compound; space group; method; calculated Hubbard-I band gap, where it vanishes or is determined by a 4f level [eV]
YbGa3; Pm-3m; PBEsol with Hubbard-I f levels; 0.0